First-principles data

Calculations on the reaction Ru(Me-amd)2(CO)2* → Ru(Me-amd)2(CO)* + CO* on Ru(10-15) precovered with 5.9 Al per nm² (1.69 nm² cell, Me-amd: N,N'-dimethylacetamidinate) with harmonic transition-state theory on rev-vdW-DF2 (remark: this method missed its lab check on clean surfaces' barriers; only an estimate, as no saddle converged; may be too fast, as any rise to the separated fragments isn't counted; further bonds break past the saddle) yield a log10 of the rate constant of the forward reaction in s⁻¹ at 200 °C of 9.4, a log10 of the rate constant of the forward reaction in s⁻¹ at 300 °C of 10.2, a log10 of the rate constant of the forward reaction in s⁻¹ at 400 °C of 10.7 and a reactive sticking coefficient at 300 °C (log10) of 0.0. Calculations on the reaction ZrCpCl2* + Al(CH3)2Cl2* → Zr(CH3)CpCl2* + Al(CH3)Cl2* on Al-terminated D023-ZrAl3(110) with harmonic transition-state theory on optB88-vdW//rev-vdW-DF2 (remark: the same calculation in rev-vdW-DF2 missed its lab check on barriers) yield a log10 k_fwd (s⁻¹ per site, unit coverages) at 200 °C of -5.7, a log10 k_fwd (s⁻¹ per site, unit coverages) at 300 °C of -2.6, a log10 k_fwd (s⁻¹ per site, unit coverages) at 400 °C of -0.4 and a log10 of the reverse reaction rate per site in s⁻¹ at unit coverages and 300 °C of -0.1.